Calculated properties

- extra Ni atom on the surface of free-standing puckered monolayer SnS: HSE06 (remark: the same atoms are lower as another defect; such sites, shapes and spins missed their lab check) height of the Ni atom above the outermost atomic plane (q = +1) 0.18 Å, Bader charge of the Ni atom in charge state +1 0.35 e, spin magnetic moment per supercell, charge state 0 0.0 Bohr magnetons, d$_{min}$(Ni–S) in charge state 0 2.15 Å, Bader charge of the Ni atom in charge state 0 0.02 e, spin magnetic moment per supercell, charge state -1 1 Bohr magnetons